First-principles data

1. Mo atom inserted into amorphous W2C, initially placed in the largest voids and relaxed, averaged over sites: r²SCAN (remark: not checked against measurements; a learned potential made the glass; an estimate, as the glass settled further at some sites) insertion energy relative to bulk Mo 1.04 eV
2. free-standing (101)-oriented anatase TiO2 film (I41/amd, 6 cation layers thick), 2×1 cell, bare, 2 Dy on Ti sites and 1 O vacancy per 39 Å² cell, dopants in the outermost cation layer: r²SCAN+rVV10 (remark: this method missed its lab check) E_seg of Dy from mid-film, negative = favorable -0.370 eV per Dy
3. reaction Ni(iPr-dad)2* → Ni(iPr-dad)* + iPr-dad* on Ni/Si-terminated NiSi(111) precovered with 3.9 Cl per nm², 1.54 nm² cell, iPr-dad: 1,4-diisopropyl-1,4-diazabutadiene: RPBE//rev-vdW-DF2 (remark: the search may have missed a lower arrangement of the layer) TS energy vs. gas-phase reactant 1.95 eV
4. AlN(0001), with three F for every four top Al atoms, surface F atom (bonded to Al, and to Zn of the adsorbate; 0.1 Å below the adsorbate-free surface's top heavy atom; one of 3 alike) beside reacted ZnEt2 (split into C2H5Zn (on F) and C2H5 (on Al)), coverage 1.00 per nm²: r²SCAN ΔSCF on r²SCAN+rVV10 geometries (remark: its lab check passed, but had no case like this; the slab has an unscreened polarization field; the slab's own field lowers the top's lines by roughly 0.55 eV against the substrate's; other products may be lower) binding energy Eb of the fluorine 1s level with respect to the vacuum level of the surface without adsorbates (calibrated to one measured line) 691.42 eV
5. Fe [#229], decohesion at a (110) layer of interstitial hydrogen atoms, hydrogen sheet concentration 4.55/nm², equivalent to 1 in every 4 primitive planar cells, neutral supercell, split at an interlayer distance of 1.97 Å: r²SCAN on rescaled PBEsol geometries (remark: not checked against measurements) W_sep(with H) − W_sep(pure) per H atom for rigid cleavage -0.61 eV, critical cleavage stress σc for rigid separation, estimated at the PBEsol peak-stress opening 33.0 GPa, relative change in peak traction with respect to the pure crystal, estimated at the PBEsol peak opening -0.3 %
6. a-InGaZnO4 (6.9 OH/nm²), gain peak (mostly the O-H stretch of OH bonded to Ga and W) in the infrared difference spectrum (after less before, reacting groups only, field normal to the surface, 20 cm-1 line width) of the step O-WF5* + H2O → O-WF4(OH)* + HF (earlier: WF6 binds at O-H and loses F as HF), cell area 1.2 nm²: r²SCAN+rVV10 (remark: such values missed their lab check in r2SCAN+rVV10; one small patch, and a learned potential made the glass; the product may have lower forms) harmonic frequency 3797 cm⁻¹
7. solid-state Pb(C4H10NS)2 (C4H10NS ≡ CN(C)CC[S-] in SMILES), molecular crystal, space group P212121, 4 formula units per primitive cell, an ordered model of a disordered crystal: rev-vdW-DF2 (remark: this method missed its lab check on differences between like compounds; probably too high, as the crystal has no thermal expansion or disorder) entropy change on sublimation at 298 K and 1 bar 220 J/(mol K)
8. sixfold-coordinated site on the α-AlF3 (01-12) surface, reaction Al* + 3 F* + 2 HNMe2(g) → Al vacancy + AlF(NMe2)2(g) + 2 HF(g) at a top Al atom (originally bonded to 6 F), 1.92 nm² surface cell: r²SCAN+rVV10 (remark: this method missed its lab check on which materials etch) net reaction energy per atom removed 7.77 eV
9. bare ZrN(100), etch step *NH2 + *NH → *N + NH3(g) (NH3 forming from NH2 and a neighbouring NH; once the site has reacted with 3 HBr), 1.36 nm² cell: r²SCAN+rVV10 (remark: its electronic state is in doubt) N-H separation at the saddle point (bond formed in the reaction) 1.32 Å, r(N-H) at the TS, bond broken 1.28 Å, N-Zr distance at the transition state, a bond that the reaction breaks, shorter of two 2.28 Å, N-Zr distance at the transition state, a bond that the reaction breaks, longer of two 2.83 Å, lower bound on the imaginary frequency of the first-order saddle point 1320 cm⁻¹
10. Pca2₁ HfO2 with 12.5% Ti on the cation sites, epitaxially strained to the (111) plane of the polar phase at 0% biaxial strain, in its own lowest-energy orientation, single Hf28Ti4O64 SQS: HSE06 on r²SCAN+rVV10 geometries (remark: not checked against measurements) total energy difference with respect to the Pca2_1 ferroelectric film 0.0 meV per formula unit
11. amorphous InZnO_x (In/Zn = 1/5), O atom (bonded to 2 In and 3 Zn at 2.04 to 2.52 Å), pristine structure from quench run 5: r²SCAN (remark: such values missed their lab check; a learned potential made the glass) nuclear quadrupole coupling constant C_Q of ¹⁷O -0.98 MHz, EFG asymmetry parameter η 0.72
12. bare hexagonal La2O3(0001), ordered monolayer of the thiol C10H5F17S (R-SH → RS* + H*, R = 1H,1H,2H,2H-perfluorodecyl, H* on a surface anion), 2.49 molecules per nm², 1 per cell: r²SCAN+rVV10 on rev-vdW-DF2 geometries (remark: not checked against measurements; includes a rearrangement of the surface) monolayer formation energy per molecule from the uncoated substrate and the vapor (negative values favorable) -2.08 eV
13. In vacancy near the pseudomorphic In0.5Ga0.5As/InP(001) interface, d = 6.7 Å from interface 1 into InP, NN: 4 P: HSE06 (remark: one site in one model; one charge is only metastable; the defect moves or rebonds away from this site; not converged with the cell's size; this method missed its lab check) thermodynamic charge-state transition energy (0/-1) from the valence band top of In0.5Ga0.5As 0.78 eV, distance below the In0.5Ga0.5As CBM of the Fermi level at which charge states 0 and -1 have equal formation energy -0.27 eV, thermodynamic charge-state transition energy (0/-1) from the valence band top of InP 1.24 eV, distance below the InP CBM of the Fermi level at which charge states 0 and -1 have equal formation energy 0.08 eV
14. hydroxylated (101) face of α-cristobalite SiO2 with 4.9 OH nm⁻² present as single silanols, band of the O-H stretch of hydrogen-bonded OH bonded to Ge (the higher in wavenumber of 2 such; one mode per cell) at the reacting site before the step Ge-O-H* + Hf(NMe2)4 → Ge-O-Hf(NMe2)3* + HNMe2 (earlier: GeCl4 binds at O-H and loses Cl as HCl, then H2O replaces the grafted group's Cl with OH, releasing HCl (three times)), cell area 1.6 nm²: rev-vdW-DF2 (remark: such values missed their lab check in r2SCAN+rVV10) harmonic frequency 3367 cm⁻¹
15. protolytic elimination of H2 from SiH2FN(CH3)2 + HF to form SiHF2N(CH3)2 in the gas phase: transition-state theory with Eckart tunneling on ωB97M-V//ωB97X-D3(BJ) (remark: this method missed its lab check on rates) log10 per-collision reaction probability (HPL, 100 °C) -17.8, log10 per-collision reaction probability (HPL, 200 °C) -15.0, log10 per-collision reaction probability (HPL, 300 °C) -13.1, log10 per-collision reaction probability (HPL, 400 °C) -11.7
16. wurtzite GaN, complex of an indium atom occupying a gallium lattice site and a gallium vacancy, charge -2, spin 1/2, about Cs symmetry, nucleus: Ga with 4 N at 1.93 to 1.96 Å, 3.02 Å from the atom with the most spin: r²SCAN on HSE06 geometries ⁶⁹Ga quadrupole coupling constant -5.08 MHz, N↑ − N↓ in the atom's Voronoi cell -0.003 electrons
17. amorphous HfO2 on an amorphous In2O3 substrate, Hf atom (bonded to 6 O at 1.94 to 2.45 Å and 1 S at 2.74 Å; bonded to the added S; 3.4 Å into the amorphous HfO2 from the interface) at an O vacancy with added S (charge +2; 2.6 Å into the amorphous HfO2 from the interface) in a stack: HSE06 (remark: one small model of the interface; includes a wider rearrangement of the stack) net charge on Hf from ground-state IAO population analysis 1.43 e
18. outward hopping of B at the Si termination of ZrSi2(021), axes c < a < b, 1.6 B atoms/nm², from its most stable site 2.58 to 5.16 Å deep to that up to 2.58 Å deep: BEEF-vdW on rescaled rev-vdW-DF2 geometries (remark: not checked against measurements; metastable, as a structure with a displaced host atom lies lower; the saddle leads to a state with a displaced host atom) overall activation energy (no ZPE) 0.67 eV
19. free-standing ZrO2 slab (parent phase: polar orthorhombic Pca21, orientation: (101), cation layers: 8), bulk P along [001], NH-substituted surfaces (1 O replaced per 37 Å² on each): HSE06 on r²SCAN+rVV10 geometries (remark: not checked against measurements; it may have no barrier to the lower form; sensitive to the arrangement of H; only metastable; the k-mesh can miss a band edge) electron affinity from the bulk CBM at the negative polar surface 2.21 eV
20. adsorbate-free Si(100) with buckled Si-Si dimers in a p(2×2) arrangement, Cl atom (bonded to Mo) of intact adsorbed MoO2Cl2, areal coverage of 0.85 per square nanometer: PBEsol ΔSCF on r²SCAN+rVV10 geometries (remark: not checked against measurements; at best metastable, as a reacted form is lower; less sure, as electrons probably drifted into a level that the hole pulls down) chemical shift ΔEb of the chlorine 2p3/2 binding energy relative to chlorine bonded to molybdenum in MoO2Cl2 vapour -2.67 eV
21. baddeleyite-type HfO2, complex of a fluorine atom occupying an oxygen lattice site and a niobium atom occupying a hafnium lattice site, charge -1, spin 1/2, on the O site with 3 Hf at a mean 2.08 Å, about C1 symmetry, nucleus: Hf with 7 O at 2.05 to 2.26 Å, 5.69 Å from the atom with the most spin: HSE06 (remark: hardly checked against measurements for such a metal; this charge is never the stable one; the isotropic part lacks core polarization) A_iso(¹⁷⁷Hf) -6.29 MHz, dipolar ¹⁷⁷Hf hyperfine coupling constant T (A∥ = a_iso + 2T) 0.19 MHz
22. amorphous InZnO_x (In/Zn = 1/3), O atom (bonded to 1 In and 3 Zn; 3.73 Å from the defect) at an O vacancy (charge +2; the missing O was bonded to 4 Zn; nearest metals Zn at 1.9 Å, Zn at 2.1 Å, Zn at 2.4 Å, Zn at 2.9 Å and Zn at 2.9 Å): HSE06 on r²SCAN geometries (remark: such values missed their lab check; a learned potential made the glass; the sign means little, as η is near 1) nuclear quadrupole coupling constant C_Q of ¹⁷O 2.69 MHz
23. α-Al2O3 (surface orientation (1-102), no adsorbates), ordered monolayer of the sulfonic acid C8H18O3S (R-SO3H → RSO3* + H*, R = octyl, H* on a surface anion), Γ = 4.11 molecules nm⁻², 1/cell: BEEF-vdW on rev-vdW-DF2 geometries (remark: not checked against measurements) monolayer formation energy per molecule from the uncoated substrate and the vapor (negative values favorable) -3.48 eV
24. zinc-blende GaAs [#216], chromium atom occupying a gallium lattice site, charge -1, spin 2, about Cs symmetry, nucleus: Ga with 4 As at 2.41 to 2.46 Å, 4.07 Å from the atom with the most spin: HSE06 N↑ − N↓ in the atom's Voronoi cell 0.017 electrons, integrated s spin density inside the atomic PAW sphere 0.008 electrons, p contribution to the site's PAW-sphere spin magnetisation 0.008 electrons, atomic d spin population ρd (PAW sphere) 0.001 electrons